{"formula": "antiperovskite Li3OCl", "xc": "DFT-r2SCAN", "depth of absorption at 30.4 nm by TDDFT [nm]": 61.7, "depth of absorption at 58.4 nm by TDDFT [nm]": 13.5, "reflectance at 30.4 nm by TDDFT [%]": 0.24, "reflectance at 58.4 nm by TDDFT [%]": 8.4, "depth of absorption at 30.4 nm over that at 58.4 nm": 4.6}